DFT results

[SevenNet-l3i5 (machine-learned potential)] BaCdBiH (space group P4/nmm), using the BaCdBiF cell parameters: shear modulus (Hill average) = 4.86 GPa, Young's modulus (Hill average) = 13.90 GPa, elastic constant C11 = 62.48 GPa, elastic constant C12 = 31.80 GPa, elastic constant C13 = 25.01 GPa, elastic constant C33 = 31.61 GPa
[HSE06+D3] C2MgN2Se2 (space group P21/c), at 3 gigapascals: volume = 17.1 Å³ per atom
[PET-OMat-S (machine-learned potential)] ordered SrAuIn0.5Ga2.5 (space group C2): formation energy = -0.52 eV per atom
[MACE-MPA-0 (machine-learned potential)] Y6In3O2 (space group I4/mmm), (001) plane strained biaxially by +2.4%: energy relative to the unstrained cell = 9.952 meV/atom, mean in-plane stress, positive in tension = 2.622 GPa